HfZrO4 (space group Pc), Mg on Hf's site next to Ti on Hf's site, polar orthorhombic phase, Hf and Zr in alternate (001) planes, charge 0, atom: Mg with 7 O at 2.00 to 2.56 Å, part of the defect
functional: r2SCAN
net Bader charge on Mg in the ground state: 1.70 e

the reaction Ni(CH2CHCH2)2(g) + 2 SiH2I2(g) → NiSi(s) + SiI4(g) + 2 C2H4(g) + C2H2(g) + 2 H2(g)
functional: r²SCAN+rVV10//rev-vdW-DF2
remark: this method missed its lab check, putting depositions too far uphill
ΔE_elec of reaction: 0.98 eV
reaction free energy at 200 °C with each gas at 1 bar: -1.02 eV
reaction free energy at 300 °C with each gas at 1 bar: -1.39 eV
reaction free energy at 400 °C with each gas at 1 bar: -1.77 eV

In atom inserted into amorphous La₂O₃, charge state +2, EF at midgap, averaged over the lowest-energy site of each cell
functional: r²SCAN+rVV10 on r²SCAN geometries
remark: not checked against measurements; a learned potential made the glass; an electronic state is unsure; the glass settled further in some cells
heat of solution relative to bulk In: -0.06 eV
solution energy (atomic In reference): -2.70 eV

bond-switching model of amorphous SiO₂ at normal density, one NO molecule, lowest-energy site in one cell, centered 2.8 Å from the nearest atom of the pristine glass, shortest contact N–O 2.82 Å
functional: PBE0-D3(BJ) on r²SCAN+rVV10 geometries
remark: not checked against measurements; the glass is a bond-switching model; the search can miss sites where the gas takes an electron or reacts
energy of solution from the gas phase (negative if energetically favourable): -0.26 eV

Re (space group P63/mmc), Ga on Re's site
functional: RPBE on r²SCAN geometries
remark: not checked against measurements
dissolution energy of Ga, referenced to bulk Ga: 0.43 eV

W₂C (space group P3̄1m, no. 162), dissolved Pd, rich limits from the elemental reference phases or the onset of spontaneous vacancy formation, neglecting secondary compound phases
functional: optB86b-vdW on r²SCAN geometries
remark: the same calculation in r2SCAN missed its lab check
Q (V_W mechanism, equilibrium, W-rich, from the most stable site): 4.37 eV
activation energy for W-vacancy-mediated diffusion at equilibrium under C-rich conditions, referenced to the most stable site: 4.29 eV

gaseous HfCp2(NH2), name: amidobis(cyclopentadienyl)hafnium
functional: G0W0@ωB97X-D3(BJ)//ωB97X-D3(BJ)
remark: not checked against measurements
ionisation energy of occupied level 1, counted from the highest, degenerate levels grouped: 5.2 eV
ionisation energy of occupied level 2, counted from the highest, degenerate levels grouped: 8.7 eV
ionisation energy of occupied level 3, counted from the highest, degenerate levels grouped: 8.8 eV
ionisation energy of occupied level 4, counted from the highest, degenerate levels grouped: 9.0 eV
ionisation energy of occupied level 5, counted from the highest, degenerate levels grouped: 9.2 eV
ionisation energy of occupied level 6, counted from the highest, degenerate levels grouped: 11.8 eV

pristine Ru(0001), band of the C-C stretch of CH bonded to two C and Ru (mixed with the bend of CH bonded to two C and Ru; the highest in wavenumber of 4 such; 4 modes per cell) at the reacting site after the step RuCp2 → C10H9Ru* + H* (RuCp2 dissociates at a C-H bond of a ring), cell area 1.0 nm²
functional: PBEsol
remark: not checked against measurements; the product may have lower forms
IR intensity per cell from the dynamic dipole normal to the surface: 0.1 km/mol

bare rutile GeO2(110), ordered monolayer of the phosphonic acid C12H27O3P (R-PO(OH)2 → RPO3H* + H*, R = dodecyl, H* on a surface anion), 3.74 molecules per nm², 2 per cell
functional: r²SCAN+rVV10 on rev-vdW-DF2 geometries
remark: not checked against measurements; sensitive to the slab's thickness
energy of reaction per attached molecule starting from the unfunctionalised substrate and the gas (negative if downhill): -3.88 eV

monoclinic CoGe
functional: PBEsol
remark: not checked against measurements
SF, summed over both spins: 26.2 Å⁻²
average Fermi velocity: 4.48 ×10⁵ m/s
density of states at the Fermi level: 0.546 states/(eV atom)

amorphous Ga-Zn-O with Ga:Zn = 1:2, Zn atom (bonded to 4 O; 3.67 Å from the defect) at an O vacancy (charge +2; the missing O was bonded to 1 Ga and 3 Zn; nearest metals Zn at 2.1 Å, Ga at 2.3 Å, Zn at 2.5 Å, Zn at 2.7 Å and Zn at 2.9 Å)
functional: r2SCAN
remark: not checked against measurements; a learned potential made the glass; includes a lasting rearrangement of the glass; without the cell's charged background, about 0.2 eV higher per unit of positive charge; with the core hole its sign may differ
initial-state zinc 1s core-electron binding energy minus its mean value in the film without defects: 0.49 eV
initial-state Zn 1s core-level binding energy shift relative to the same atom in the defect-free structure: 0.22 eV

surface step Si₃H₈* → SiH₃SiH₂SiH₂* + H* on the Ni termination of δ-Ni₂Si(100) (cell axes b < a < c) covered beforehand with 5.7 CO per nm², surface cell area 1.05 nm²
functional: harmonic transition-state theory on r²SCAN+rVV10//rev-vdW-DF2
remark: the same calculation in rev-vdW-DF2 missed its lab check on clean surfaces' barriers; the layer rearranges into a higher form than its reference, and a lower one may exist; it may split as it lands
log10 of the forward rate coefficient in s⁻¹ at 200 °C: 12.7
log10 of the forward rate coefficient in s⁻¹ at 300 °C: 12.7
log10 of the forward rate coefficient in s⁻¹ at 400 °C: 12.8

Hhfac adsorbed on Al/Cu-terminated θ-CuAl2(101), Hhfac: hexafluoroacetylacetone (enol)
functional: r²SCAN+rVV10//rev-vdW-DF2
remark: the same calculation in rev-vdW-DF2 missed its lab check on binding energies
Gibbs adsorption energy within the harmonic approximation at 200 °C and 10 Pa: -0.88 eV
Gibbs adsorption energy within the harmonic approximation at 300 °C and 10 Pa: -0.59 eV
Gibbs adsorption energy within the harmonic approximation at 400 °C and 10 Pa: -0.30 eV

wurtzite AlN (space group P63mc), Cr on Al's site, charge 0, spin 3/2, about Cs symmetry, nucleus: Al with 4 N at 1.85 to 1.90 Å, 3.15 Å from the atom with the most spin, mean of 2 alike
functional: PBEsol on HSE06 geometries
quadrupole coupling constant CQ(²⁷Al): 1.90 MHz
net spin within the atom's Voronoi cell: 0.020 electrons

monoclinic ZrO2 (space group P21/c), N on O's site next to Nb on Zr's site, charge -1, spin 1/2, on the O site with 4 Zr at a mean 2.21 Å, about C1 symmetry, nucleus: O with 3 Zr at 2.13 to 2.25 Å and 1 Nb at 2.28 Å, 2.28 Å from the atom with the most spin
functional: DD-PBE0 on HSE06 geometries
Fermi contact hyperfine coupling a_iso of ¹⁷O: -1.27 MHz
uniaxial hyperfine constant b of the oxygen-17 nucleus (A∥ = a + 2b): -2.85 MHz
¹⁷O quadrupole coupling constant: 0.54 MHz
net spin within the atom's Voronoi cell: 0.023 electrons

In-Ga-Zn oxide (amorphous, 5:1:6 metal atomic ratio), O atom (bonded to 1 In, 1 Ga and 2 Zn; 2.13 Å from the defect) at an O vacancy holding two H (charge +2; as one H on metal and a hydroxyl; the missing O was bonded to 4 Zn; nearest metals Zn at 1.9 Å, Zn at 1.9 Å, Zn at 2.0 Å, Zn at 2.0 Å and Ga at 3.6 Å)
functional: r2SCAN
remark: not checked against measurements; a learned potential made the glass; without the cell's charged background, about 0.2 eV higher per unit of positive charge; with the core hole its sign may differ
initial-state oxygen 1s core-electron binding energy minus its mean value in the film without defects: 0.59 eV
initial-state O 1s core-level binding energy shift relative to the same atom in the defect-free structure: 0.14 eV